ordered BaZr0.5Ti0.5O3 [Amm2, orthorhombic] was studied in MACE-MPA-0 (machine-learned potential), where its volume equals 14.6 Å³ per atom.
Within DFT (LDA), ZnCu2Ni [P4/mmm, tetragonal] is found to have a calculated band gap of 0.00 eV.